hexagonal Al3NiY3Zn2 (10-10) (space group P-62m), t_film = 18.0 Å / PBEsol / DOS within ~0.2 eV of E_F 0.767 states/eV per atom
monoclinic Cd3MgS6Zn2 (space group Cm) / PET-OMat-S (machine-learned potential) / cell volume per atom 23.6 Å^3/atom
hexagonal CNb2Ti (10-10) (space group P63/mmc), t_film = 13.3 Å / PBEsol / DOS within ~0.2 eV of E_F 1.141 states/eV per atom
hexagonal BiN2SnTi4 (space group P-6m2) / r2SCAN / unit-cell edge length a 3.240 Å / c-axis length 13.18 Å / density ρ 7.581 g/cm³ / mean NN distance 2.328 Å / minimum distance between any two atoms 2.110 Å
triclinic AuBrGaI3 (space group P1), sheet, 1-layer / HSEsol / computed energy band gap 3.31 eV
rhombohedral InSSc2 (11-20) (space group R-3m), t_film = 3.5 Å / r2SCAN / DOS within ~0.2 eV of E_F 0.980 states/eV per atom
hexagonal Fe3GeTe2 (space group P63/mmc), neutral V_Fe defect (11-fold site), 36-atom supercell, referenced to the pure elements / N12 (remark: doubtful: it includes the strain energy of another functional's geometry) / E_form 1.13 eV
SrBi2O6 (space group P-31m), P substituting for O, 1 in 18 / BLYP (remark: doubtful: it includes the strain energy of another functional's geometry) / ΔE_sub 0.72 eV
cubic Si3Y4 (space group I-43d), neutral O_i defect, calculated in a cell of 28 atoms / BEEF-vdW (remark: doubtful: the average over energy may be far from the value at the Fermi level itself, and can even change the other way) / DOS within ~0.4 eV of E_F 0.391 states/eV per atom
molybdenite (MoS2) (space group P63/mmc), Co_Mo defect, substitution level 1/8 / rVV10 (remark: doubtful: the moment doesn't fit the electron count, so bands are partly filled on this k-mesh) / net spin magnetic moment per cell 2.16 Bohr magnetons / maximum local spin moment 1.365 Bohr magnetons
hexagonal AsAuC2Ti4 (space group P-6m2), Ag_Au defect, substitution level 1/4 / r2SCAN+SOC / DOS within ~0.4 eV of E_F 0.605 states/eV per atom
monoclinic Ga2InP2Sb (space group Cm) / MACE-MPA-0 (machine-learned potential) / longitudinal wave velocity of the polycrystalline aggregate 4.535 km s⁻¹ / transverse elastic wave velocity in the polycrystal 2.455 km s⁻¹ / Θ_D (elastic) 277.3 K
tetragonal N4YZr4 (space group I4/m) / PBEsol / cell volume per atom 13.7 Å^3/atom
orthorhombic As4La2Ni3Ru (space group C222), P_As defect (site 2 of 3), substitution level 1/12 / r2SCAN / ΔE_sub -0.37 eV
tetragonal Mg2ScY3 (space group P4/mmm), neutral Y_Sc defect, 54-atom supercell, referenced to the pure elements / r2SCAN+rVV10 / E_form 0.07 eV
monoclinic Br6FeZr (space group C2/m), Te_Br defect (site 2 of 2), substitution level 1/24 / r2SCAN+rVV10 (remark: doubtful: the run may have ended in a false, metastable or unconverged electronic or spin state) / maximum local spin moment 3.599 Bohr magnetons